Calculated properties

| Compound | System | Theory | Remark | Result |
|---|---|---|---|---|
| RuCpEt(CO)2 adsorbed on bare monoclinic WO3(001) | coverage 0.92 per nm², intact | HSE06-D3//r2SCAN+rVV10 | not checked against measurements | E_ads (negative for stable adsorption) -1.04 eV |
| BH3 adsorbed on bare Si(100), with buckled dimers (p(2×2)) | coverage 0.85 per nm², intact | rev-vdW-DF2//r2SCAN+rVV10 | the same calculation in r2SCAN+rVV10 missed its lab check; partly dissociated, with a bond stretched by over 18%; counts from the monomer, though the vapour can be largely dimers | E_ads (negative for stable adsorption) -1.96 eV |
| AlCpI2 adsorbed on Al/Rh-terminated RhAl(110) | - | rev-vdW-DF2 | this method missed its lab check; some starts fell apart, so it may be short-lived | adsorption energy (negative values indicate binding) -3.17 eV; E_form using solid Al and CH4, HI and H2 gases as references 0.71 eV |
| Ir(MeCp)(cod) adsorbed on Ir(111) precovered with 1.2 (MeCp) per nm² | 1.61 nm² cell, cod: 1,5-cyclooctadiene | rev-vdW-DF2 | this method missed its lab check on clean surfaces | adsorption energy (negative values indicate binding) -1.14 eV |
| SiClF3 adsorbed on Si-terminated t-WSi2(112) | - | RPBE//rev-vdW-DF2 | the same calculation in rev-vdW-DF2 missed its lab check | adsorption energy (negative values indicate binding) 0.12 eV; formation energy relative to HF(g), SiH4(g), HCl(g) and H2(g) -4.04 eV |
| Ta(OEt)5 adsorbed on hydroxylated α-Al2O3(0001), with 15.3 bridging OH per nm² | coverage 0.73 per nm², intact | RPBE-D3//r2SCAN+rVV10 | not checked against measurements; counts from the monomer, though the vapour can be largely dimers | E_ads (negative for stable adsorption) -1.92 eV |
| Ru(acac)3 adsorbed on Ru(0001) precovered with 3.8 NH per nm² | 1.59 nm² cell, acac: acetylacetonate | rev-vdW-DF2 | this method missed its lab check on clean surfaces | adsorption energy (negative values indicate binding) -2.22 eV; change in adsorbate binding energy from the clean surface (positive = weakened, negative = strengthened) 0.93 eV |
| clean anatase TiO2(101) with adsorbed Si2H6 | coverage 0.86 per nm², intact | ωB97M-V//r2SCAN+rVV10 | not checked against measurements; at best metastable, as a reacted form is lower in r2SCAN+rVV10 | E_ads (negative for stable adsorption) -0.62 eV |
| Hf(NEt2)4 adsorbed on amorphous SiO2 with 4.1 OH per nm² | coverage 0.34 per nm², intact | rev-vdW-DF2//r2SCAN+rVV10 | the same calculation in r2SCAN+rVV10 missed its lab check; one small patch, and a learned potential made the glass; the surface is metastable, as it has a lower form; at best metastable, as a reacted form is lower in r2SCAN+rVV10 | E_ads (negative for stable adsorption) -1.15 eV |
| NH3 adsorbed on hydroxylated MgO(111), with 13.1 bridging OH per nm² | coverage 1.09 per nm², intact | ωB97M-V//r2SCAN+rVV10 | not checked against measurements | E_ads (negative for stable adsorption) -0.27 eV |
| 2,2,6,6-tetramethyl-3,5-heptanedione (enol) adsorbed on β-Si3N4(0001) with 6.0 NH2 and 6.0 NH per nm² | coverage 0.67 per nm², intact | ωB97M-V//r2SCAN+rVV10 | not checked against measurements | E_ads (negative for stable adsorption) -0.79 eV |
| Si(OEt)4 adsorbed on chlorinated monoclinic HfO2(-111), with 2.3 terminal Cl and 6.9 bridging Cl per nm² | coverage 0.76 per nm², intact | rev-vdW-DF2//r2SCAN+rVV10 | not checked against measurements | E_ads (negative for stable adsorption) -0.65 eV |
| HCHO adsorbed on Si/Ti-terminated C54-TiSi2(131) (axes a < b < c) | - | rev-vdW-DF2 | this method missed its lab check | adsorption energy (negative values indicate binding) -2.31 eV; formation energy referenced to gas-phase CH4, H2O and H2 0.03 eV |
| CH4 adsorbate on a clean wurtzite ZnO(10-10) slab | coverage 0.75 per nm², intact | ωB97M-V//r2SCAN+rVV10 | - | E_ads (negative for stable adsorption) -0.30 eV |
| cyclic adsorbate cyclo[CH2CH2CH2CH2CH2CH2CHCH] on a Rh(111) slab | - | RPBE//rev-vdW-DF2 | the same calculation in rev-vdW-DF2 missed its lab check | adsorption energy (negative values indicate binding) -0.27 eV; energy of formation from CH4(g) and H2(g) 7.80 eV |
| atomic I adsorbed on Ni-terminated δ-Ni2Si(100) (axes b < a < c) precovered with 6.7 I per nm² | 1.05 nm² cell | RPBE//rev-vdW-DF2 | the same calculation in rev-vdW-DF2 missed its lab check on clean surfaces | adsorption energy (negative values indicate binding) -1.26 eV; change in adsorbate binding energy from the clean surface (positive = weakened, negative = strengthened) 1.28 eV |
| SiH4 adsorbed on OH-terminated 4H-SiC(0001), with one OH on each top Si atom | coverage 1.02 per nm², intact | RPBE-D3//r2SCAN+rVV10 | not checked against measurements; an idealized termination | E_ads (negative for stable adsorption) -0.20 eV |
| CO2(ads) on TaSi2(10-12) with Si termination | - | r2SCAN+rVV10//rev-vdW-DF2 | the same calculation in rev-vdW-DF2 missed its lab check; the surface itself rearranges; some starts fell apart, so it may be short-lived | adsorption energy (negative values indicate binding) -0.78 eV; formation energy referenced to gas-phase H2O, CH4 and H2 1.54 eV |
| SiMe3(NMe2) adsorbed on bare β-Ga2O3(010) | coverage 0.73 per nm², intact | r2SCAN+rVV10 | not checked against measurements; the surface is metastable, as it has a lower form | E_ads (negative for stable adsorption) -2.08 eV |
| adsorbed Al(CH3)2Cl on the aluminum-terminated (001) surface of θ-phase CuAl2 precovered by 10.9 nitrogen atoms per square nanometer | 1.46 nm² cell | optB88-vdW//rev-vdW-DF2 | the same calculation in rev-vdW-DF2 missed its lab check on clean surfaces; the surface itself rearranges; may include a further rebuilding of the surface | adsorption energy (negative values indicate binding) -2.32 eV |
| SiMe3(OMe) adsorbed on hydroxylated monoclinic ZrO2(-111), with 4.5 bridging OH per nm² | coverage 0.75 per nm², intact | HSE06-D3//r2SCAN+rVV10 | not checked against measurements; a bond of the surface opens | E_ads (negative for stable adsorption) -1.21 eV |
| HfCl4 on C(111):H (diamond, one H per topmost C) | coverage 1.14 per nm², intact | RPA+rSE@PBEsol//r2SCAN+rVV10 | not checked against measurements | E_ads (negative for stable adsorption) -0.38 eV |
| ZnEt2 adsorbed on bare NiSi(010), in the setting Pnma, whose b is the shortest axis | coverage 0.44 per nm², intact | r2SCAN+rVV10 | not checked against measurements; the thin slab distorts; the surface is metastable, as it has a lower form; at best metastable, as a reacted form is lower in r2SCAN+rVV10 | E_ads (negative for stable adsorption) -1.47 eV |
| HCl adsorbed on the clean NiAl(110) surface | coverage 1.08 per nm², intact | r2SCAN+rVV10 in VASP | this method missed its lab check | E_ads (negative for stable adsorption) -0.24 eV |